DFT results

Task: estimate the r2SCAN result for AgZnInF6 (P-31c).
Answer: energy separation between the two highest valence bands 0.00 eV

Q: What does r2SCAN+rVV10 give for AcOI (P4/nmm)?
A: The energy separation between the two highest valence bands is 0.00 eV.